Simulation summary

With r²SCAN, we obtain for the Ba-Mg-Zn compound BaMg$_{2}$Zn$_{2}$ [I4/mmm, no. 139] a real part of the dielectric function at 633 nm of -11 and an imaginary part of the relative permittivity at 633 nm of 15.
Calculations on La$_{2}$RuAuC (lanthanum ruthenium gold carbide) [P4/mmm, no. 123] with r²SCAN yield a real part of the dielectric function at 633 nm of -4.7 and an imaginary part of the relative permittivity at 633 nm of 18.
With r²SCAN, we obtain for YbBe$_{2}$H$_{6}$ (ytterbium beryllium hydride) [P$\bar{1}$, no. 2] a real part of the dielectric function at 633 nm of 3.4 and an imaginary part of the relative permittivity at 633 nm of 1.8.
Calculations on the Sr-Ir-Ga compound Sr$_{5}$Ir$_{2}$Ga$_{5}$ [C2/m, no. 12] with r²SCAN yield a real part of the dielectric function at 633 nm of -4.9 and an imaginary part of the relative permittivity at 633 nm of 10.